DFT results

r2SCAN meta-GGA run on Fe2Pd8Ag intermetallic (#12) finished: lowest zone-center optical phonon frequency (negative if imaginary) = 90.54 1/cm
PET-MAD-S 1.6 (machine-learned potential) run on zirconium titanium tin selenide ZrTi2SnSe8 (#12), neutral Va_Se (next to 1 Sn, 1 Ti and 1 Zr), supercell size: 36 atoms, reference: pure elements (remark: doubtful: it includes the strain energy of another functional's geometry) finished: E_f = 1.5 eV
DFT (PBEsol) run on nickel silicide Ni7Si3 (#12), (100) facet, 6.0 Å slab (remark: doubtful: the average over energy may be far from the value at the Fermi level itself, and can even change the other way) finished: density of states N(E) averaged over approximately E_F ± 0.2 eV = 0.691 states/eV per atom
r2SCAN meta-GGA run on potassium gold copper arsenide K4AuCuAs2 (#12) finished: lattice constant a = 7.638 Å, cell length b = 9.982 Å, lattice parameter c = 5.963 Å
PET-OMat-S (machine-learned potential) run on W2IrPt (P4/mmm) finished: lowest zone-center optical phonon frequency (negative if imaginary) = 91.23 1/cm
HISS run on Bi2SO6(001) surface (#15), 7.8 Å slab finished: calculated energy gap = 5.3 eV
DFT (PBEsol) run on ruthenium silicide Ru2Si (#62), Ag_Si, substitution level 1/8 finished: substitutional energy = 4.1 eV
DFT (PBEsol) run on L10 NiPt, vanadium-for-Ni substitution, substitution level 1/16 finished: density of states N(E) averaged over approximately E_F ± 0.4 eV = 1.444 states/eV per atom, near-E_F spin polarization = -30.23 %, net spin magnetic moment per cell = 12.79 μ_B, largest on-site spin moment = 0.662 μ_B